| compound | system | theory | remark | formation energy (against H2(g)) [eV] | change in adsorption energy from the clean surface (positive if weaker) [eV] |
|---|---|---|---|---|---|
| H* on Ru(0001) with 5.9 pre-adsorbed Cl* per nm² | lateral cell area: 1.02 nm² | optB88-vdW//rev-vdW-DF2 | the same calculation in rev-vdW-DF2 missed its lab check on clean surfaces | -0.36 | 0.19 |